Calculated properties

C₄H₈Cl₂CoO₂ in C2/c
functional: r²SCAN+rVV10
electron effective mass: 20.00 electron masses

LiFeBO3 in P1
functional: r²SCAN+U
electron effective mass: 0.88 electron masses

BaBePH in P3m1
functional: r2SCAN
electron effective mass: 0.73 electron masses

Na2PtCl2F4 in C2/m
functional: r2SCAN
electron effective mass: 7.60 electron masses

Y(OH)2Cl in P21/m
functional: r²SCAN+rVV10
electron effective mass: 1.10 electron masses

Bi4V2O11 in P-1
functional: r2SCAN
electron effective mass: 1.30 electron masses

BaSrNBr in R3m
functional: r²SCAN+rVV10
electron effective mass: 0.68 electron masses

Mn₇F₁₆ in R3̄
functional: r²SCAN+U
electron effective mass: 24.00 electron masses